First-principles data

Crystal & Space group & System & Theory & Remark & Result \\
\hline
B2 TiCo & Pm-3m & +1% biaxial strain in the (110) plane & r²SCAN & - & DOS near E$_{F}$ (about ±0.2 eV) 0.594 states/eV per atom; Fermi velocity averaged over the Fermi surface 4.153 10⁵ m/s; spin polarization around the Fermi energy 65.61 %; largest local spin magnetic moment μ$_{spin}$ 1.402 Bohr magnetons; elastic strain energy 2.554 meV/atom; mean biaxial stress (tension positive) 2.972 GPa \\
hexagonal GeSb4Te7 & P-3m1 & -0.75% uniaxial strain along [11-20] & B1WC & doubtful & calculated direct band gap 0.786 eV \\
RbKLiRhH$_{6}$ & P3m1 & - & PBEsol & - & ε(0) 7.5 \\
AgScPbO$_{4}$ & I$\bar{4}$ & - & SCAN & doubtful: it includes the strain energy of another functional's geometry & ΔE$_{f}$ -1.52 eV/atom \\
ordered Ga$_{0.2}$Al$_{0.8}$P & R3m & - & HSE06 & - & calculated direct band gap 3.080 eV \\
inverse perovskite Sr$_{3}$SnO & - & - & PBEsol & - & ΔE$_{f}$ -1.59 eV/atom \\
HfZr$_{2}$S$_{2}$Se$_{4}$ & P3m1 & +0.75% biaxial strain in the (0001) plane & r2SCAN+D3(BJ) & - & unit cell dimension a 3.763 Å; unit-cell parameter c 18.17 Å; D$_{calc}$ 5.522 g/cm³; average nearest-neighbour interatomic distance 2.632 Å; shortest Hf–neighbor distance in the first coordination shell 2.557 Å; maximum first-shell Hf–neighbour separation r$_{max}$ 2.684 Å \\
MgGeN$_{2}$ & I$\bar{4}$2d & at 3 GPa & r²SCAN & - & ΔV/V$_{0}$ -1.746 % \\
Ag2MgGeS2Se2 & Fmm2 & - & mBJ & - & electron band mass 0.28 m₀ \\
TiSnO$_{4}$ & I$\bar{4}$m2 & +4.5% biaxial strain in the (001) plane & r²SCAN & - & elastic strain energy 38.55 meV/atom; mean biaxial stress (tension positive) 10.64 GPa \\
1T-SiTe$_{2}$ & - & -1.2% biaxial strain in the (0001) plane & r2SCAN+rVV10 & - & average volume per atom 27.5 Å^3/atom \\
ordered Cs$_{0.2}$K$_{0.6}$Rb$_{0.2}$F & Cm & - & r²SCAN & - & average volume per atom 21.1 Å^3/atom \\